Simulation summary

Crystal & System & Functional & Remark & Initial-state chemical shift of the In 1s binding energy from its mean in the defect-free film [eV] & Defect-induced initial-state shift in the In 1s binding energy of the same atom [eV] \\
\hline
amorphous InGaZnO4 of low density (4.75 g/cm³) & In atom (bonded to 5 O; 2.63 Å from the defect) at interstitial H (charge +1; as a hydroxyl; nearest metals In at 2.6 Å, In at 2.7 Å, Zn at 3.0 Å, Zn at 3.6 Å and Zn at 3.8 Å) & r2SCAN & not checked against measurements; a learned potential made the glass; without the cell's charged background, about 0.2 eV higher per unit of positive charge; with the core hole its sign may differ & 0.09 & 0.10 \\